DFT results

the reaction Mo(Cp)* → Mo* + (Cp)* on Mo(321); rev-vdW-DF2; length of the breaking Mo-C bond in the transition state 3.08 Å; ν‡ (magnitude of the imaginary frequency, fixed slab) 52 cm-1; net charge on the adsorbate at the saddle point (Bader partitioning) -1.17 e; ZPE difference between transition state and initial state 0.03 eV